formula & symmetry & functional & 5d orbital population per Pt atom (occupied states) & centre of gravity of the occupied Pt 5d states with respect to the Fermi energy [eV] & 5s orbital population per In atom (occupied states) & centre of gravity of the occupied In 5s states with respect to the Fermi energy [eV] & 5p orbital population per In atom (occupied states) & centre of gravity of the occupied In 5p states with respect to the Fermi energy [eV] \\
\hline
InPtMg$_2$ & #194 & r²SCAN & 9.3 & -3.46 & 1.5 & -5.95 & 2.9 & -2.93 \\